{"formula": "orthorhombic SrAl2Se4", "sg": "No. 66", "case": "Mg_Al defect", "xc": "r2SCAN+rVV10 with HSE06 band edges", "emission linewidth at 300 K for electron capture by the 0 charge state [eV]": 0.46}
{"formula": "half-Heusler YNiBi(111) surface", "case": "terminated by Bi over Ni, from the bulk band edges", "xc": "r²SCAN", "ionization energy [eV]": 4.74}